Simulation summary

Calculations on Nb3Te2 in I4/mmm (biaxially strained by -1% in the (001) plane) with r²SCAN+D3(BJ) yield a DOS within ~0.2 eV of E_F of 0.441 states/eV per atom, an E_strain of 3.662 meV atom⁻¹ and a ⟨σ_∥⟩ (tension positive) of -2.748 GPa.
With GFN1-xTB (tight binding), we obtain for SnGe2C5 in R3m a DOS within ~0.2 eV of E_F of 0.069 states/eV per atom, an elastic constant C11 of 100.9 GPa, an elastic constant C12 of 335.2 GPa, an elastic constant C13 of 89.34 GPa, an elastic constant C33 of 412.6 GPa and an elastic constant C44 of 72.68 GPa.
With hybrid DFT (HSE06), we obtain for LuRu3B in Pm-3m (same cell size and shape as HfRu3B) a DOS within ~0.2 eV of E_F of 0.716 states/eV per atom.
Calculations on TiNbWAl in P4mm (at 2.5 GPa) with vdW-DF3-opt2 yield a DOS within ~0.2 eV of E_F of 0.551 states/eV per atom and an average electron speed at the Fermi level of 2.824 10⁵ m/s.